F–Si–NH–Si–OCH3 dimers / GGA-PBE / strain and crowding energy 0.05 eV per dimer / ionisation energy 4.18 eV
H–Si–S–Si–CCH dimer configuration under +1% strain / GGA-PBE / strain and crowding energy 0.27 eV per dimer / ionisation energy 4.38 eV
HO–Si(NH)–CH2–Si–F dimers at +0.5% strain / GGA-PBE / strain and crowding energy 1.00 eV per dimer
H3CO–Si(NH)–O–Si–CH3 dimers / GGA-PBE / strain and crowding energy 0.90 eV per dimer / ionisation energy 3.66 eV
CH2-bridged dimer HO–Si(NH)(O)–CH2–Si–H with +2% applied strain / GGA-PBE / strain and crowding energy 0.58 eV per dimer / ionisation energy 3.89 eV
H–Si(NH)–O–Si–OH dimer under +2% strain / GGA-PBE / strain and crowding energy 0.63 eV per dimer
H2N-Si(O)-S-Si-OH dimer structure (ε = +0.5%) / GGA-PBE / strain and crowding energy 0.49 eV per dimer / ionisation energy 4.45 eV
H–Si–NH–Si(O)–F dimers at −1% strain / GGA-PBE / strain and crowding energy 0.65 eV per dimer / ionisation energy 4.82 eV
F–Si–NH–Si(NH)–OCH3 dimers / GGA-PBE / strain and crowding energy 0.81 eV per dimer / ionisation energy 3.88 eV
Si(O)–Si dimer terminated by NC (left) and H (right) at a strain of +1% / GGA-PBE / strain and crowding energy 1.12 eV per dimer / ionisation energy 7.07 eV
F–Si–O–Si–H dimer structure / GGA-PBE / strain and crowding energy 0.02 eV per dimer
dimer-reconstructed surface with HO–Si(O)–Si–F units / GGA-PBE / strain and crowding energy 0.91 eV per dimer / ionisation energy 5.65 eV
HS–Si–Si(CH2)–CH3 dimer structure (applied strain: +2%) / GGA-PBE / strain and crowding energy 1.17 eV per dimer / ionisation energy 4.25 eV
NH-bridged dimer HO–Si(O)–NH–Si–NH2 subjected to −1% strain / GGA-PBE / strain and crowding energy 0.56 eV per dimer / ionisation energy 3.50 eV
F–Si(NH)–O–Si–CN dimer / GGA-PBE / strain and crowding energy 0.95 eV per dimer / ionisation energy 7.21 eV
surface with H2N–Si(CH2)–O–Si–F dimers at a strain of +0.5% / GGA-PBE / strain and crowding energy 0.89 eV per dimer / ionisation energy 4.48 eV